Calculated properties

crystal  symmetry  system  method  remark  result
aqueous cleavage of the Si-O bond of Si(CH3)3-OSi(OH)3 (a cluster model of a silylated oxide or low-k film) by HF with HCl  -  3 further explicit waters, etchant at 1 mol/L, its parts already together, direct path with no adduct  LC-ωPBE-D3(BJ)/SMD//B3LYP-D4  this method missed its lab check  overall free-energy barrier ΔG‡ (25 °C, largest climb from the reactants or any earlier minimum) 95.3 kJ mol⁻¹; log10 of the pseudo-first-order Eyring rate constant per bond in s⁻¹ at 25 °C and 1 mol/L preassociated etchant -3.9
oxidation of the Si–H bond in Si(OH)2F-H by HO2⁻ in water  -  3 further explicit waters, etchant at 1 mol/L, multistep oxidation  DLPNO-CCSD(T)/CBS//B3LYP-D4 plus ωB97M-V/SMD solvation  this method missed its lab check  overall free-energy barrier ΔG‡ (25 °C, largest climb from the reactants or any earlier minimum) 59.7 kJ mol⁻¹; per-bond log10 TST rate (rate in s⁻¹) for 1 M etchant at T = 25 °C 2.3
alpha-cristobalite SiO2(101) with mixed OSiMe3/OH termination (2.4 and 2.4 groups/nm², respectively)  -  band of the antisymmetric C-H stretch of CH3 bonded to Si (24 modes per cell), 1.6 nm² cell  PBEsol  one of several forms of this termination  d_avg of the bonds involved in the stretching mode 1.103 Å
RP-phase Ba4Hf3O10  -  stress-free, space group I4/mmm, the ideal Ruddlesden-Popper cell's axes a ≤ b, single domain at 0 K and fixed strain  LDA  its symmetry isn't settled  a-axis static dielectric constant 41.0; zero-frequency dielectric constant for E ∥ b 41.0; static dielectric tensor component εcc 25.6
amorphous HfO2 between TaN(001) electrodes  -  O atom (bonded to 1 Ta at 2.03 Å and 2 Hf at 2.07 to 2.11 Å; 1.9 Å into the amorphous HfO2 from the electrode's outer plane) in a stack  LAK ΔSCF on r2SCAN geometries  atoms' shifts narrowly missed their lab check; one small model of the interface; the oxide's binding energies are probably too high  O 1s BE (vs. EF, calibrated to one measured line) 531.09 eV
dissociation step cyclo[CH(O)CHCHCHCHCH]_ads → C6H6_ads + O_ads on the Mo(321) slab  -  -  r2SCAN+rVV10//rev-vdW-DF2  the same calculation in rev-vdW-DF2 missed its lab check  activation barrier relative to the adsorbed reactant 0.25 eV
oxidative addition RhCl(CO)(g) + SiH4(g) → RhH(SiH3)Cl(CO)(g)  -  -  ωB97X-D3(BJ)  -  S(TS) − S(separated reactants) at 298 K and 1 bar on the triplet path -114.3 J/(mol K); ZPE term in the triplet-channel enthalpy barrier referenced to infinitely separated reactants -2.6 kJ mol⁻¹
F occupying the oxygen site in amorphous 3:1:2 In-Ga-Zn oxide  -  at an O site originally bonded to In at 2.10 Å, In at 2.18 Å, In at 2.21 Å, In at 2.27 Å, Fermi level at the conduction band minimum, against ½F2 and ½O2  r2SCAN  a learned potential made the glass; not checked against measurements; one site in one model  defect formation energy E^f[X^q] for q = +1 -1.44 eV
a Si dangling bond (backed by three Si) near the interface of SiO2 on Si(001) (model 3)  -  0.8 Å into the Si from interface 2, total charge -1, reaction: Si-H + H in a bond of the channel → bare Si + H2  HISS + transition-state theory with a kT/h prefactor  one path at one site in one model; the bonds that change differ from those named; the products have a lower arrangement; the same calculation in HSE06 missed its lab check  log10(k_rev/s⁻¹) with zero-point energy correction at 125 °C 6.3; log10(k_rev/s⁻¹) with zero-point energy correction at 400 °C 9.2
hexagonal elemental ruthenium  P6_3/mmc  cleavage through a sheet of Al on Ru sites in the (0001) plane, 3.95 Al per nm² or 1 per 4 primitive cells of the plane, neutral cell, cut between atomic planes 2.13 Å apart  r2SCAN  -  tensile stress across the cleavage plane when rigidly opened by 0.25 Å 30.2 GPa; tensile stress across the cleavage plane when rigidly opened by 0.45 Å 35.9 GPa; tensile stress across the cleavage plane when rigidly opened by 0.53 Å 36.2 GPa; tensile stress across the cleavage plane when rigidly opened by 0.65 Å 35.5 GPa; tensile stress across the cleavage plane when rigidly opened by 0.9 Å 31.0 GPa; tensile stress across the cleavage plane when rigidly opened by 1.4 Å 19.1 GPa
amorphous InGaZnO4 (cooled at 3 K/ps)  -  O atom (neighbours Zn at 1.93 Å (which has 4 O), Zn at 1.95 Å (4 O), In at 2.09 Å (4 O); 2.31 Å from the defect) at an O vacancy (charge +1; the missing O was bonded to 1 In, 1 Ga and 2 Zn; nearest metals Zn at 1.9 Å, Ga at 2.0 Å, In at 2.5 Å, Zn at 2.9 Å and Ga at 3.7 Å)  LAK on r2SCAN geometries  a learned potential made the glass; this form is never the stable one in HSE06  Ns↑ − Ns↓ in the atom's PAW sphere 0.004 electrons; α minus β p-electron population in the atom's PAW sphere 0.059 electrons
N dangling bond (backed by three Ga) near the interface of SiO2 on the polar faces of GaN  -  0.8 Å into the GaN from interface 2, the N face, (000-1), of GaN against SiO2, total charge +1, reaction: N-H + H on an anion → bare N + H2  HISS  one path at one site in one model; not checked against measurements  ΔE of the initial state vs. lone neutral DB, free H2 and one hole at E_VBM(GaN) -5.33 eV
a-Al2O3 (7.2 OH/nm²)  -  reaction MoF6 → MoF5* + F* at a full inhibitor layer of acetic acid (bound by AcOH + OH* → C2H3O2* + H2O; 5.4 per nm²), less one molecule per cell,, 1.11 nm² cell  rev-vdW-DF2//r2SCAN+rVV10  not checked against measurements; one patch of a glass that a learned potential made; other bonds change too; the reference layer relaxed to a lower form; the slab has a lower form  reaction energy to the adsorbed products, relative to the separated reactants 1.02 eV
W(001)/o-Hf0.5Zr0.5O2/W(001) capacitor with an excess of 6.0 O/nm²  -  O atom (bonded to 1 W at 1.85 Å and 1 Hf at 1.95 Å with an angle of 127°; 2.7 Å from the defect's centre; 1.5 Å into the orthorhombic Hf0.5Zr0.5O2 from the electrode's outer plane that the polarization points away from) at F on O's site (1.9 Å into the orthorhombic Hf0.5Zr0.5O2 from the electrode's outer plane that the polarization points away from) in a stack  LAK ΔSCF on r2SCAN geometries  atoms' shifts narrowly missed their lab check; one small model of the interface; the stack has a lower, rebuilt form; the shift's zero is unsure by a few tenths of an eV  core-level O 1s binding-energy shift (relative to the mean line 3 to 5.5 Å from the metal in the orthorhombic Hf0.5Zr0.5O2 without the defect) -0.37 eV
gaseous ZrCl3(OAc)  -  name: (acetato)trichlorozirconium  ωB97M-V//ωB97X-D3(BJ)  -  Cl 3p AO contribution to the ionized MO (vertical ionization) 99 %; root-mean-square radius of the orbital emptied on vertical ionisation 2.2 Å
gas-phase reaction AuMe(C2H4) → AuMe + C2H4  -  -  ωB97M(2)//PBE0-D3(BJ)  this method missed its lab check  bond dissociation enthalpy (BDE) at 298 K 121.9 kJ mol⁻¹
monoclinic hafnium(IV) oxide  P2_1/c  complex of a carbon-for-oxygen substitution and a carbon-for-oxygen substitution, charge -1, spin 1/2, on the O site with 4 Hf at a mean 2.20 Å and the O site with 3 Hf at a mean 2.08 Å, about C1 symmetry, nucleus: Hf with 6 O at 2.02 to 2.51 Å and 1 C at 2.23 Å, 2.23 Å from the atom with the most spin  HSE06  -  integrated spin magnetization in the atom's Voronoi volume 0.072 electrons; net p-electron spin within the atom's projector augmented-wave sphere 0.001 electrons; d-orbital spin population in the atom's PAW sphere 0.059 electrons
amorphous Si3N4 film surface with NH2 and NH site densities of 4.3 and 4.3 nm⁻², respectively  -  MoCl5 adsorbed on a full inhibitor layer of octylphosphonic acid (bound by OctPO3H2 + NH2* → PC8H18O3* + NH3; 4.3 per nm²), less one molecule per cell,, 1.16 nm² cell  transition-state theory on optB88-vdW//r2SCAN+rVV10  not checked against measurements; one patch of a glass that a learned potential made; the reference layer relaxed to a lower form; the slab has a lower form; with estimated vibrations  log10 of the molecular desorption rate constant in s⁻¹ at 250 °C 11.1; log10 of the molecular desorption rate constant in s⁻¹ at 400 °C 12.3; log10 of the molecular desorption rate constant in s⁻¹ at 550 °C 13.1
β-ZrF4(100) + 1 ZrF4 unit  -  reaction Zr* + 4 F* + 3 C2H6(g) → ZrF(C2H5)3(g) + 3 HF(g) at the added Zr atom (originally bonded to 6 F), 1.54 nm² cell  HSE06-D3(BJ)//r2SCAN+rVV10  r2SCAN+rVV10 missed its lab check on which materials etch  ΔE_rxn per atom removed (overall reaction) 8.91 eV
H interstitial in amorphous In-Ga-Zn-O (In:Ga:Zn = 4:2:3)  -  charge +1, as a hydroxyl whose O is bonded to Zn at 2.02 Å, Zn at 2.05 Å, In at 2.30 Å, with the next O 1.68 Å from H  r2SCAN  a learned potential made the glass; this method's wavenumbers just missed their lab check  harmonic O–H stretch wavenumber 3158 cm⁻¹; O–H bond distance 0.993 Å; QTAIM charge of H 0.61 e
tetragonal ZrCuSiAs  P4/nmm  r2SCAN structure  LAK + Boltzmann transport with a constant relaxation time  the same calculation in r2SCAN missed its lab check on Hall coefficients for a constant mean free path; a component's sign depends on the scattering that is assumed; so anisotropic that a polycrystal's value can lie far from the mean  ordinary Hall coefficient for B ∥ a and ωcτ ≪ 1 at 295 K (RH < 0 for electrons) -5.78 ×10⁻¹⁰ m³/C; low-field ordinary RH (295 K, H ∥ c) 3.99 ×10⁻¹⁰ m³/C; directional mean of the ordinary Hall coefficient for ωcτ ≪ 1 at 295 K (RH < 0 for electrons) -2.52 ×10⁻¹⁰ m³/C
reaction vtms* → Si(CH3)3* + CH2CH* on Cu(111)  -  vtms: vinyltrimethylsilane, SiC5H12  r2SCAN+rVV10//rev-vdW-DF2  not checked against measurements  reaction energy for separately adsorbed reactants and products 0.26 eV
gas-phase dissociative electron attachment e⁻ + Ir(acac) → Ir⁻ + acac  -  acac: acetylacetonato  ωB97M-V//ωB97X-D3(BJ)  not checked against measurements  thermodynamic threshold energy at 0 K 1.70 eV
the transition state of the gas-phase ligand exchange Co(CH2CHCH2)(CO)3 + Si2H6 → CoH(CO)3 + CH2CHCH2SiH2SiH3  -  singlet path  ωB97X-D3(BJ)  a structure keeps a stray imaginary mode  modulus of the imaginary frequency ω‡ 726 cm⁻¹; Co–Si bond length (additional bond between the reactants) 2.47 Å; Mayer bond index of the additional Co–Si bond joining the two reactants 0.41; Σq_Hirshfeld (atoms of reactant 1) 0.07 e
cubic nickel  Fm-3m  solute Au on the (111) surface, unreconstructed, with the B step (close-packed, with a triangular microfacet), on the vicinal (332) surface with terraces 11.3 Å wide, one Au per 7.3 Å of step, with Au as an adatom on the terrace, in an hcp hollow  PBEsol  -  z − z(unrelaxed terrace) 2.01 Å; d_min(Au-Ni) 2.49 Å
rutile TiO2 with 1 Sc for Ti and 1 Cl for O in 8 formula units  -  lowest arrangement found, stress-free, space group Cm  DD-PBE0 on r2SCAN+rVV10 geometries  not checked against measurements  calculated band gap 3.36 eV
uncharged aqueous species [PtCl4(H2O)2]  -  octahedral, singlet  B3LYP-D4/C-PCM with no outer waters  -  shortest bond distance d(Pt–Cl) 2.296 Å; length of the longest platinum–chlorine bond 2.353 Å; bond length R(Pt–OH₂) 2.118 Å
amorphous InGaZnO_x (In/Ga/Zn molar ratio 4/1/1)  -  O atom (bonded to 1 Ga and 3 Zn; 2.57 Å from the defect) at interstitial H (charge -1; as H on metal; nearest metals Zn at 1.7 Å, Ga at 1.7 Å, Zn at 2.3 Å, Zn at 2.7 Å and Ga at 3.1 Å)  LAK on r2SCAN geometries  such values missed their lab check; a learned potential made the glass; usually not the lowest form at this charge  C_Q(¹⁷O) -1.50 MHz
the gas-phase reaction YCp2I → YCp2 + I  -  -  a collision-limit estimate on ωB97M(2)//PBE0-D3(BJ)  not checked against measurements  upper-bound log10 k(p→∞) at 200 °C, with k in s⁻¹ -27.6; upper-bound log10 k(p→∞) at 300 °C, with k in s⁻¹ -19.8; upper-bound log10 k(p→∞) at 400 °C, with k in s⁻¹ -14.4
Si dangling bond (backed by two N and one O) with added H near the interface of Si2N2O on Si(001)  -  3.5 Å into the amorphous Si2N2O from interface 1  HISS  one site in one model; a lower structure may be missing; not checked against measurements  dissociation energy for release of a free H atom, defect charge q = 0 in both initial and final states 4.16 eV; Eb vs. free H atom (EF = EV of Si, positive if bound) 4.16 eV; E_bind (isolated H atom reference, EF = EV + Eg/2 of Si, > 0 if bound) 4.16 eV; energy required to remove H as a free atom with EF at the bottom of the Si conduction band 4.16 eV
Al(C2H5)Cl(ads) on IrAl(110) with Al/Ir termination  -  -  r2SCAN+rVV10//rev-vdW-DF2  the same calculation in rev-vdW-DF2 missed its lab check  ΔEf [Al(s), CH4(g), HCl(g), H2(g) reference] -1.76 eV
clean (110) surface of tungsten  -  one impact of a neutral 25 eV Cl atom, incident along the normal, on a line that passes 0.87 Å from W at the top and 0.84 Å from W 2.1 Å below the top, slab at 0 K, at the moment of the greatest force on the projectile  PBEsol on r2SCAN geometries  not checked against measurements; one trajectory, not a mean  potential energy referenced to the undisturbed surface and a distant projectile 12.50 eV